Computed values

[PBEsol] RuInO4 in #13, (001) surface, 10.4 Å film (remark: not the ground state): density of electronic states g(E) within roughly 0.2 eV on either side of the Fermi level = 0.327 states/eV per atom, electron spin polarization in an energy window around EF = -18.00 %, largest single-site spin moment (m_max) = 1.272 μB
[PBEsol] LaRhSiN in #129, (100) surface, 5.9 Å film: density of electronic states g(E) within roughly 0.2 eV on either side of the Fermi level = 0.631 states/eV per atom
[r2SCAN] Ca2MgPt2, (100) film, about 9 Å thick, with Ba for the outermost Ca (remark: doubtful): density of electronic states g(E) within roughly 0.2 eV on either side of the Fermi level = 0.432 states/eV per atom
[rev-vdW-DF2] IrNi2 in #139: density of electronic states g(E) within roughly 0.2 eV on either side of the Fermi level = 1.716 states/eV per atom, mean Fermi speed = 2.983 10⁵ m/s
[HSEsol] Ni2As in Fm-3m, (111) surface, 15.6 Å film: density of electronic states g(E) within roughly 0.2 eV on either side of the Fermi level = 0.589 states/eV per atom
[N12] NiCuAl in #63, (010) surface, 11.7 Å film (remark: doubtful): density of electronic states g(E) within roughly 0.2 eV on either side of the Fermi level = 0.487 states/eV per atom
[SOGGA] BaIn4Ge2 in #136, (001) surface, 11.2 Å film: density of electronic states g(E) within roughly 0.2 eV on either side of the Fermi level = 0.488 states/eV per atom
[r2SCAN] Nb6VPt in #139, (100) surface, 11.4 Å film: density of electronic states g(E) within roughly 0.2 eV on either side of the Fermi level = 0.943 states/eV per atom